DFT results

formula & space group & case & method & remark & apparent Hall density at T = 295 K based on the magnitude of the average RH [×10²² cm⁻³] & ratio of Hall mobility to mean free path (in nm) at 295 K [cm²/Vs] \\
\hline
cubic intermetallic Sc2Ir & Fd-3m, no. 227 & r²SCAN geometry & LAK + Boltzmann transport with a constant mean free path & the same calculation in r2SCAN missed its lab check & 2.24 & 0.957 \\